Within r2SCAN+rVV10, Cs2TiSe3 in Cmcm is found to have an electron mass (along c) of 0.34 m_e, an electron mass (along a) of 19 m_e and an electron mass (along b) of 24 m_e.